Simulation summary

Crystal; Symmetry; Case; Theory; Remark; Result; lab value
wurtzite AlN; P63mc; (11-20) surface, 11.0 Å film; PBEsol; doubtful: it includes the strain energy of another functional's geometry; surface energy per unit area 2.37 J m⁻²; -
Re2N; P63/mmc; -; SevenNet-0 (machine-learned potential); -; formation energy per atom 0.00 eV atom⁻¹; Re2N (phase not stated): formation enthalpy = 1 kcal/mol (298 K)
2H-SnS2; P-3m1, no. 164; sheet, thickness 1 layer; optB88-vdW; -; formation energy per atom -0.39 eV atom⁻¹; -
TiVGe2Si2; F222; -; r2SCAN; -; "unit-cell edge length a 4.790 angstrom; b-axis lattice constant 8.298 angstrom; c lattice constant 8.547 angstrom; density 5.871 g cm⁻³; mean distance to the closest neighbouring atom 2.536 angstrom; avg. distance from V to its 10 NNs 2.682 angstrom"; -
ZnSiN2; R3m; (11-20) surface, 7.6 Å film; PBEsol; -; ionization potential (IP) 5.57 eV; -
AlGa3O6; Cm, no. 8; neutral aluminum-on-gallium antisite (site 1 of 3), calculated in a cell of 30 atoms; PBE; -; "mean radial displacement of the defect's first coordination shell (positive outward) -0.064 angstrom; maximum atomic displacement in the host lattice 0.087 angstrom"; -
TiSn3O8; Cmmm; neutral H interstitial, 24-atom cell; B3LYP; -; "computed widest DOS gap near the Fermi level EF 3.537 eV; computed HOMO-LUMO gap 0.000 eV"; -
SnCdIBr3; Cm, no. 8; -; PET-OMat-S (machine-learned potential); doubtful: it includes the strain energy of another functional's geometry; formation energy per atom -0.88 eV atom⁻¹; -
Zr3TiS8; R-3m, no. 166; -; WC; -; computed band gap 0.00 eV; -
delafossite CrAgO2(10-10) slab; -; film 5.2 angstroms in thickness; optB88-vdW; not the ground state; max. atomic spin moment ms 3.432 Bohr magnetons; -
NiLiO2(001) slab; I41/amd, no. 141; film 8.3 angstroms in thickness; r2SCAN; -; electron work function 4.94 eV; -
SnZrPb2O6; P4mm, no. 99; -; RPBE; -; computed band gap 2.13 eV; -